Computed values

At the r²SCAN + T-matrix and Boltzmann transport level, interstitial Cl in BN (F-43m) (charge +1, no free-carrier scattering, 1e20 defects/cm³) (remark: this method missed its lab check on dopants that give free carriers; the defect's scattering is probably a little low; may not be converged in the phonon mesh; rough, as a distortion around the defect is nearly unstable) shows a lattice thermal conductivity at 300 K (free paths limited by boundaries to 20 nm) of 50.2 W/(m K), a lattice thermal conductivity at 300 K (free paths limited by boundaries to 100 nm) of 109 W/(m K) and a lattice thermal conductivity at 300 K (free paths limited by boundaries to 1000 nm) of 170 W/(m K).
At the r²SCAN+rVV10 level, a C atom (in C4H12N, which has no bond to the surface; bonded to 3 H and C; one of 2 alike) of reacted HNEt2 (turned into C4H12N (with H from the slab, with no bond to the surface)) on hydroxylated α-quartz SiO2(0001) (9.7 geminal OH/nm²) (coverage = 0.70/nm2) (remark: other products may be lower) shows a bond length C-H of 1.09 Å, a bond length C-C of 1.51 Å and a height above the adsorbate-free surface's top heavy atom of 2.0 Å.
According to PBEsol ΔSCF on HSE06 geometries, an O atom (bonded to 2 Si at 1.60 to 1.63 Å with an angle of 136°; 4.9 Å from the defect's centre; 1.7 Å into the amorphous SiO2 from the SiO2/HfO2 interface nearest the channel's upper face) at an O vacancy (charge 0; 0.1 Å into the amorphous HfO2 from the SiO2/HfO2 interface nearest the channel's upper face) in a stack of HfO2/SiO2/Si(001) (remark: atoms' shifts narrowly missed their lab check; one small model of the interface; includes a wider rearrangement of the stack; atoms move off their sites) has a core-level O 1s binding-energy shift (relative to the same atom without the defect) of -0.03 eV, an initial-state part of the O 1s shift (relative to the same atom without the defect) of -0.06 eV and a final-state (screening) part of the O 1s shift (relative to the same atom without the defect) of 0.03 eV.
According to PBEsol on r²SCAN geometries, vacancy-mediated migration of Nb in Pd2Si (P-62m) (Pd-site substitutional–vacancy pair, vacancy also on the Pd site) (remark: not checked against measurements) has a solute-vacancy binding energy (positive if they attract) of 0.16 eV.
At the RPBE on r²SCAN geometries level, vacancy-mediated migration of Sn in AlOs (Pm-3m) (Os-site substitutional–vacancy pair, vacancy also on the Os site) (remark: the same calculation in r2SCAN missed its lab check; an upper bound) shows an activation energy of diffusion at a fixed vacancy concentration of 2.69 eV.
According to r²SCAN+rVV10, zinc blende GaN with Be on 25% of the cation sites and Si on 25% of the cation sites (stress-free, one quasi-random Ga24Be12Si12N48 cell) has a mean Bader charge of Ga of 1.65 e, a mean Bader charge of Si of 3.15 e, a mean Bader charge of Be of 1.73 e and a mean Bader charge of N of -2.05 e.
At the r²SCAN+rVV10 level, the reaction N(surface) + 3/2 Cl2(g) → 3 Cl(surface) + 1/2 N2(g) on ZrN(100), initially unterminated, after 1.2 N/nm² were exchanged for 3 Cl each (0.84 nm² surface cell) (remark: not checked against measurements) shows a mean reaction energy (from zero up to this coverage) of -6.80 eV.
At the r²SCAN level, an O atom (bonded to 1 In and 2 Ga; 3.03 Å from the defect) at an O vacancy (charge +2; the missing O was bonded to 3 Ga; nearest metals Ga at 1.6 Å, Ga at 2.3 Å, Ga at 3.0 Å, Ga at 3.2 Å and Ga at 3.3 Å) in amorphous InGaZnO_x (In/Ga/Zn molar ratio 1/4/1) (remark: such values missed their lab check; a learned potential made the glass; includes a lasting rearrangement of the glass) shows a quadrupole coupling C_Q of ¹⁷O of 4.56 MHz and a field-gradient asymmetry η of 0.82.
At the rev-vdW-DF2 level, SiH3Cl on CoSi(100) (Co/Si termination) precovered by N,N′-dimethylacetamidinate at 3.2 per nm² (1.56 nm² cell, Me-amd: N,N'-dimethylacetamidinate) (remark: this method missed its lab check on clean surfaces; the surface itself rearranges; the layer rearranges into a higher form than its reference, and a lower one may exist; it may split as it lands; the layer has a lower arrangement that the search missed; the clean surface's cell may differ in width) shows a change in adsorption energy from the clean surface (positive if weaker) of 1.04 eV.
At the r²SCAN level, an In atom (bonded to 4 O; 3.31 Å from the defect) at an O vacancy (charge +2; the missing O was bonded to 2 In and 2 Zn; nearest metals In at 2.2 Å, Zn at 2.2 Å, In at 2.4 Å, Zn at 2.5 Å and Zn at 3.2 Å) in amorphous In-Zn-O with In:Zn = 1:5 (remark: not checked against measurements; a learned potential made the glass; the structure isn't a minimum in HSE06; without the cell's charged background, about 0.2 eV higher per unit of positive charge; with the core hole its sign may differ) shows an initial-state In 1s binding-energy shift (relative to its element's mean in the defect-free film) of 0.23 eV and an initial-state In 1s binding-energy shift (relative to the same atom without the defect) of -0.02 eV.
At the DD-PBE0 on HSE06 geometries level, Os_{Ga} in GaAs (charge 0, spin 1/2, about C3v symmetry, nucleus: Os with 4 As at 2.38 to 2.40 Å, part of the defect and with the most spin) (remark: sensitive to the k-mesh) shows a net spin on the atom (in its Voronoi cell) of 0.468 electrons.
According to r²SCAN, MgF2 (P4_2/mnm) (rutile structure, uniaxial tensile stress along [110]) (remark: not checked against measurements; approximate; only a few wavevectors were tested) has a true stress at the first instability (by a soft phonon) of 13.3 GPa and an engineering tensile strain at the first instability of 9.5 %.
According to r²SCAN on HSE06 geometries, Mg on Hf's site next to Ta on Hf's site in monoclinic HfO2 (P21/c) (charge -2, spin 1/2, about C1 symmetry, nucleus: O with 1 Ta at 2.02 Å and 2 Hf at 2.06 to 2.11 Å, 2.02 Å from the atom with the most spin) has a quadrupole coupling eQVzz/h of ¹⁷O of -1.43 MHz and a net spin on the atom (in its Voronoi cell) of 0.035 electrons.
At the ωB97X-D3(BJ) level, the gas-phase protolysis Ta((CH3)3CN)(N(CH3)2)3 + (CH3)2NNH2 → Ta(CH3N(CH3)NH)((CH3)3CN)(N(CH3)2)2 + HN(CH3)2 shows a Ta-N distance (new bond in the first product) of 2.00 Å, a Ta-N Mayer bond order (new bond in the first product) of 1.17, a Hirshfeld charge on the Ta in the first product of 0.64 e, a H-N distance (new bond in the second product) of 1.01 Å and a H-N Mayer bond order (new bond in the second product) of 0.98.
According to HSE06 on r²SCAN+rVV10 geometries, a free-standing (101) slab of polar orthorhombic (Pca21) Hf0.5Zr0.5O2 with 8 cation layers (polar c axis, alternate Hf and Zr layers, under -1.5% biaxial strain, OH⁻/H⁺ capping, 1 of each per 36 Å² cell, OH⁻ on the positive face and H⁺ on the negative face) (remark: not checked against measurements; the bare film is only metastable) has an energy change from the bare film (per pair of charges put on the faces, taking up H2O, negative if favorable) of -3.195 eV.
At the RPBE level, a 5-atom Ag cluster on bare RuAl(110) (unreacted with the surface) (remark: the same calculation in r2SCAN+rVV10 missed its lab check) shows an energy of the heaped or upright form less the flat-lying form of 0.37 eV.
According to r²SCAN, a periodically ordered alloy containing 1 Pt_Ru per 16 Ru lattice sites in Ru (P6_3/mmc) (modeled as electrically neutral Ru15Pt in a P-6m2 cell) has a mean lattice constant a (of the host's cell) of 2.709 Å and a mean lattice constant c (of the host's cell) of 4.276 Å.
At the r²SCAN ΔSCF on r²SCAN+rVV10 geometries level, a Ti atom (in C6H18N3Ti; bonded to 3 N, and to Si of the surface) of the adsorbed product of the step Si-H* + Ti(NMe2)4 → Si-Ti(NMe2)3* + HNMe2 on Si0.5Ge0.5(100)-(2×1), with one H on each dimer atom (coverage 0.82 per nm²) (remark: its lab check passed, but had no case like this; one random arrangement of the alloy; its calibration, in a metal, may not carry over; the product may have lower forms; less sure for a transition metal in a compound) shows a core-level Ti 2p3/2 binding energy (from the vacuum level of the adsorbate-free surface, calibrated to one measured line) of 460.21 eV.
According to TASK on r²SCAN+rVV10 geometries, a short-circuited W(110)/Hf0.5Zr0.5O2(001)/W(110) capacitor with a polar Pca2_1 film (8 cation layers thick, ordered cation sublattice, bcc W matched to the film's in-plane cell, single-domain model with abrupt interfaces, polarization taken relative to cubic fluorite, Ru-substituted first electrode plane at the top interface, polarization pointing toward that interface) (remark: not checked against measurements; an electrode reconstructed) has a shift of the top interface's electron barrier from the unmodified interface's of 0.47 eV.
According to optB86b-vdW on r²SCAN geometries, Cr migration by the vacancy mechanism in RhSi (Pnma) (on Rh's site, paired with a vacancy of Rh, axes b < a < c) (remark: not checked against measurements) has a solute-vacancy binding energy (positive if they attract) of 0.15 eV.
At the r²SCAN with semicore states level, an O atom (bonded to 4 Zn at 1.94 to 2.16 Å) in amorphous Ga-Zn-O with Ga:Zn = 1:5 (quenched structure 6, no defects) (remark: such values missed their lab check; a learned potential made the glass) shows a quadrupole coupling C_Q of ¹⁷O of 3.60 MHz.
According to LAK with a full core hole on r²SCAN geometries, an O atom (of a hydroxyl; neighbours Ga at 1.91 Å (which has 5 O), Zn at 1.94 Å (4 O); H at 0.975 Å; 0.97 Å from the defect) at interstitial H (charge +1; as a hydroxyl; nearest metals Zn at 2.3 Å, Ga at 2.4 Å, Ga at 2.9 Å, Zn at 3.0 Å and Ga at 3.1 Å) in amorphous Ga-Zn-O with Ga:Zn = 2:1 (remark: such values missed their lab check; a learned potential made the glass; includes a lasting rearrangement of the glass) has a shift of the onset of the O K-edge absorption (relative to the same atom without the defect) of 1.92 eV and a shift of the centroid of the O K-edge absorption (relative to the same atom without the defect) of 0.79 eV.
At the RPBE-D3//r²SCAN+rVV10 level, CH4 adsorbed on amorphous Si3N4 with 4.3 F and 4.3 NH per nm² (coverage 0.86 per nm², intact) (remark: not checked against measurements; one small patch, and a learned potential made the glass; the surface is metastable, as it has a lower form) shows an adsorption energy (negative if bound) of -0.23 eV.
At the r²SCAN with half a core hole level, an O atom (neighbours Zn at 1.98 Å (which has 4 O), In at 2.08 Å (5 O), In at 2.13 Å (5 O), In at 2.54 Å (4 O); 3.09 Å from the defect) at an O vacancy (charge 0; the missing O was bonded to 3 In; nearest metals In at 1.9 Å, In at 2.0 Å, In at 2.1 Å, Zn at 2.9 Å and Ga at 3.4 Å) in melt-quenched amorphous InGaZnO4 (quench rate 3 K/ps) (remark: such values missed their lab check; a learned potential made the glass) shows a shift of the onset of the O K-edge absorption (relative to the same atom without the defect) of -0.84 eV and a shift of the centroid of the O K-edge absorption (relative to the same atom without the defect) of -0.08 eV.